Calculated properties

formula & symmetry & case & method & remark & result \\
\hline
GeC & P2/m & sheet, 3 layers & PET-OMat-S+D3(BJ) (machine-learned potential) & - & cleavage energy E$_{cl}$ 0.40 J/m2 \\
SnGe2SiSe7S & P1 & - & DFT-PBEsol & - & bulk modulus B 18 GPa \\
AlFe$_2$ & P$\bar{3}$m1 & - & MEAM (force field) & - & Voigt–Reuss–Hill shear modulus 58.61 GPa; polycrystalline Young's modulus (Hill) 153.7 GPa; C$_{11}$ 232.4 GPa; C$_{12}$ 74.74 GPa; C$_{13}$ 76.38 GPa; C$_{33}$ 308.4 GPa \\
MoW$_3$ & P4/mmm & neutral W monovacancy (next to 4 Mo and 4 W), supercell of 32 atoms & hybrid DFT (HSE06) & - & density of electronic states g(E) within roughly 0.4 eV on either side of the Fermi level 0.393 states/eV per atom \\
Pd$_3$HfSc$_2$Ge$_3$ (110) surface & Amm2 & 3.7 Å slab & DFT-PBEsol & - & density of electronic states g(E) within roughly 0.2 eV on either side of the Fermi level 0.684 states/eV per atom \\
AlAg$_2$BSe$_4$ (100) surface & I$\bar{4}$ & 11.5 Å slab & hybrid DFT (HSE06) & - & EA 4.66 eV \\
ScMn4Al8 & I4/mmm & - & BLYP & - & density of electronic states g(E) within roughly 0.4 eV on either side of the Fermi level 0.666 states/eV per atom \\
GaCrF$_4$ & C2/c & substitutional Si impurity at the Ga site, substituted fraction x = 1/6 & PBE0-1/3 & doubtful & computed max. energy gap near E$_F$ 3.428 eV \\
stannite-type SnCdCu$_2$Se$_4$ & - & substitutional Fe impurity at the Sn site, substituted fraction x = 1/4 & DFT-PBEsol & - & substitutional energy 1.00 eV \\
Ga$_2$Ca$_2$O$_5$ & Ima2 & - & RS-DDH & - & computed max. energy gap near E$_F$ 4.959 eV; computed energy gap between occupied and unoccupied states 4.959 eV \\
AlCaF$_6$ & Fm$\bar{3}$m & neutral Al monovacancy, supercell of 32 atoms & DFT (LDA) & - & density of electronic states g(E) within roughly 0.4 eV on either side of the Fermi level 1.345 states/eV per atom \\
Cu2ZnSiSe4 & Pmn21 & Nb substituting for Si, 1 in 4 & PBEsol+DMFT & - & largest long-lived d-shell local moment in the paramagnetic state 1.018 μB; maximum instantaneous local moment of a d shell 1.820 μB \\
HfPd3 & Pm-3m & Zr substituting for Hf, 1 in 8 & hybrid DFT (HSE06) & doubtful: the average over energy may be far from the value at the Fermi level itself, and can even change the other way & density of electronic states g(E) within roughly 0.4 eV on either side of the Fermi level 0.322 states/eV per atom \\
Ni$_4$Pd$_4$Mn & I4/mmm & - & MACE-MPA-0 (machine-learned potential) & - & atomic volume 13.3 Å3/atom \\
HfBa$_2$Se$_4$ & P2$_1$/m & neutral interstitial Li, vs. pure elements, 28 atoms/cell & DFT (LDA) & doubtful: it includes the strain energy of another functional's geometry & ΔE$_f$ -0.56 eV \\
In$_3$Sc$_5$N$_8$ & P4mm & substitutional Pb impurity at the In site (site 2 of 3), 16.7% Pb doping & DFT (r2SCAN) & - & length of lattice vector a 3.233 Å; c lattice constant 18.47 Å; average distance from the dopant site to its 6 nearest neighbors 2.363 Å; relative variation of the volume per atom 1.678 % \\